DFT results

unsupported 2-cation-layer (111) slab cleaved from ferroelectric o-HfO$_{2}$ (Pca21), polar axis c, bare; r²SCAN+rVV10 (remark: not checked against measurements); mean bond length of oxygen with 2 cation neighbours on the negatively polarised face 1.98 Å; mean Bader charge q$_{B}$ of oxygen with 2 cation neighbours at the negatively polarised face -1.25 e; mean bond length of oxygen with 3 cation neighbours on the negatively polarised face 2.13 Å; mean Bader charge q$_{B}$ of oxygen with 3 cation neighbours at the negatively polarised face -1.33 e; mean bond length of oxygen with 4 cation neighbours on the negatively polarised face 2.18 Å; mean Bader charge q$_{B}$ of oxygen with 4 cation neighbours at the negatively polarised face -1.31 e